1. clean InAs(001)-β2(2×4), reaction PH2C(CH3)3(g) → PHC(CH3)3* + H* (dissociative adsorption) at the two atoms of one dimer (bare As and bare As), the dimer is a top one, 2.96 nm² cell: r2SCAN+rVV10 length of the new P-As bond in the product 2.32 Å, length of the new H-As bond in the product 1.51 Å